We ran LDA on HfOHCl (space group Pmm2) (remark: doubtful: it includes the strain energy of another functional's geometry) and found that its heat of formation is -1.43 eV/atom.

When Pt6GeSi2 (space group P-62m) is calculated with PET-OMAD-S (machine-learned potential), the heat of formation is -0.56 eV/atom.

We ran r2SCAN on a two-dimensional structure of Nb2Te3Se and found that its electronic density of states near the Fermi level (within about 0.2 eV) is 0.715 states/eV per atom.

We ran MACE-MPA-0 (machine-learned potential) on CoAgCu2 (space group Cmmm) and found that its atomic volume is 13.4 Å³/atom.

We ran PBE on CsNaF2 (space group R-3m) and found that its unit-cell parameter a is 3.806 Å, its unit-cell edge length c is 19.23 Å, its crystallographic density D_x is 4.003 g/cm³, its mean NN distance is 2.631 Å, its shortest Cs–neighbor distance in the first coordination shell is 2.944 Å and its distance from Cs to its farthest first-shell neighbor is 2.944 Å.

We ran PBE+D3(BJ) on zinc(II) chloride (space group P4_2/nmc) (remark: without LO-TO splitting) and found that its highest optical phonon frequency at Γ is 309 cm^-1.

When Ni2CuSn (space group F-43m) (at 4.5 GPa) is calculated with PBEsol+SOC, the calculated E_g is 0.00 eV.

We ran r2SCAN on Ga3Al3N4As2 (space group Pmm2) (+1% uniaxial strain along [010]) and found that its electronic density of states near the Fermi level (within about 0.4 eV) is 0.090 states/eV per atom, its strain-induced change in total energy is 0.620 meV atom⁻¹ and its longitudinal stress in uniaxial tension (+) or compression (−) is 1.627 GPa.

When Zn2SnGeN4 (space group Pc) (-2% uniaxial strain along [100]) is calculated with PBEsol, the calculated E_g is 0.88 eV.

We ran HSE06@PBE on a two-dimensional structure of stannous selenide (+2% biaxial strain in its plane) and found that its electron affinity is 3.36 eV.

We ran MACE-MPA-0 (machine-learned potential) on ZrSi3O8 (space group P3m1) and found that its atomic volume is 20.3 Å³/atom.

When W2ReO9 (space group P-3m1) is calculated with PBE (remark: doubtful: it includes the strain energy of another functional's geometry), the heat of formation is -1.97 eV/atom.

When MgZn3O4 (space group I-42m) (+2.4% biaxial strain in the (001) plane) is calculated with AM05, the strain-induced change in total energy is 3.605 meV atom⁻¹ and the average in-plane stress (tensile positive) is 1.906 GPa.

We ran PBE on Zr2Co3Ga (space group P63/mmc) and found that its atomic volume is 14.4 Å³/atom.

We ran MACE-MPA-0 (machine-learned potential) on FeCoPd (space group P3m1) (+1% uniaxial strain along [0001]) and found that its atomic volume is 13.1 Å³/atom.

We ran PBEsol+D3 on Cd2BiCl (space group R-3m) and found that its electronic density of states near the Fermi level (within about 0.2 eV) is 0.332 states/eV per atom and its mean Fermi speed is 6.833 10⁵ m/s.

When Zn4GeSi3N8 (space group P-4) (+0.8% biaxial strain in the (110) plane) is calculated with mBJ, the calculated E_g^dir is 3.925 eV.

When HfTiO4 (space group P4/nbm) (started as P4/nbm) is calculated with PBE, the calculated E_g^dir is 3.074 eV.

We ran PBEsol on TiNbGe2Si2 (space group C2) (+0.75% shear strain between [010] and [100]) and found that its mean NN distance is 2.577 Å, its shortest Ti–neighbor distance in the first coordination shell is 2.596 Å and its distance from Ti to its farthest first-shell neighbor is 3.297 Å.

We ran rigid-ion Morse (force field) on rutile tin(IV) oxide (space group P4_2/mnm) (-1.5% uniaxial strain along [100]) and found that its strain-induced change in total energy is 1.486 meV atom⁻¹ and its longitudinal stress in uniaxial tension (+) or compression (−) is -2.631 GPa.

We ran optB88-vdW on NbMoSSe3 (space group P3m1) and found that its electronic density of states near the Fermi level (within about 0.2 eV) is 0.496 states/eV per atom.

We ran WC on strontium titanium trioxide (space group R3m) and found that its calculated E_g is 1.94 eV. As measured, SrTiO3 (perovskite) has a band gap of 3.2 eV (indirect, approximate).

We ran PBEsol on paraelectric strontium bismuth tantalum oxide (space group I4/mmm) (-3% biaxial strain in the (001) plane) and found that its harmonic average of the effective mass of holes over crystal directions is 1.631 m_e and its average in-plane stress (tensile positive) is -11.30 GPa.

We ran r2SCAN on Nb3TaO8 (space group C222) (-2% biaxial strain in the (100) plane) and found that its distance from Nb to its farthest first-shell neighbor is 2.201 Å and its strain perpendicular to the (100) plane is 1.512 %.